Calculations on a MgCl2/GeBi2Te4 heterobilayer with HSE06 with r²SCAN's spin-orbit shift yield a theoretical band gap of MgCl2 of 7.44 eV.

Calculations on a Sb2Te3/Bi2Te3 heterobilayer with HSE06 with r²SCAN's spin-orbit shift yield a theoretical band gap of Sb2Te3 of 0.718 eV.

With HSE06 with r²SCAN's spin-orbit shift, we obtain for a CdCl2/Bi2Te2S heterobilayer a theoretical band gap of CdCl2 of 5.39 eV.

Calculations on an YOBr/Bi2Te3 heterobilayer with HSE06 with r²SCAN's spin-orbit shift yield a theoretical band gap of YOBr of 5.89 eV.

With HSE06 with r²SCAN's spin-orbit shift, we obtain for YOI on Bi2Te2S a theoretical band gap of YOI of 4.44 eV.

Calculations on a HfSe3/GeBi2Te4 heterobilayer with HSE06 with r²SCAN's spin-orbit shift yield a theoretical band gap of HfSe3 of 1.05 eV.

With HSE06 with r²SCAN's spin-orbit shift, we obtain for CdPSe3 on Bi2Te2Se a theoretical band gap of CdPSe3 of 2.37 eV.

Calculations on a MgCl2/Bi2Te2Se heterobilayer with HSE06 with r²SCAN's spin-orbit shift yield a theoretical band gap of MgCl2 of 7.44 eV.

With HSE06 with r²SCAN's spin-orbit shift, we obtain for a SnS/Bi2Te3 heterobilayer (remark: unreliable, as it has next to no gap) a theoretical band gap of SnS of 2.13 eV.

Calculations on a GeS/Bi2Te2Se heterobilayer with HSE06 with r²SCAN's spin-orbit shift yield a theoretical band gap of GeS of 2.38 eV.

Calculations on MoSi2N4 on BiTeBr with HSE06 with r²SCAN's spin-orbit shift yield a theoretical band gap of MoSi2N4 of 2.40 eV.